First-principles data

| crystal | symmetry | system | theory | result | lab value |
|---|---|---|---|---|---|
| hexagonal Pt5Re | P-62m, hexagonal | - | r2SCAN | enthalpy of formation 0.00 eV per atom | - |
| monoclinic MnTe4Ti | C2/m, monoclinic | - | MS0 | mean density of states in a window of roughly ±0.2 eV centred on EF 0.384 states/eV per atom; spin polarization near the Fermi level 57.95 %; max. atomic spin moment ms 3.582 Bohr magnetons | - |
| orthorhombic Cu2La2Zn | Immm, orthorhombic | - | r2SCAN | volume 21.8 Å³/atom | - |
| layered perovskite Nb2O7Sr2 | Cmc21, orthorhombic | uniaxial [001] strain of -0.8% | N12 | calculated minimum direct energy gap 2.812 eV | unstrained Nb2O7Sr2 (layered perovskite, Cmc21): band gap 3.9 eV |
| monoclinic CuInLaSe2Te | Pm, monoclinic | - | r2SCAN | volume 29.1 Å³/atom | - |
| Sr4Hf3O10 | I4/mmm | +1% biaxial strain in the (110) plane | r2SCAN | calculated minimum direct energy gap 4.559 eV | - |
| tetragonal Ba2BiO6Sc | P4/mmm, tetragonal | P4/mmm chemical order, 33% hetero-pairs | r2SCAN | ρ 6.934 g/cm3; mean nearest-neighbour distance 2.238 Å | - |
| cubic Be3MgSe4 | P-43m, cubic | under biaxial strain of -3% in the (001) plane | r2SCAN | volume 18.8 Å³/atom | - |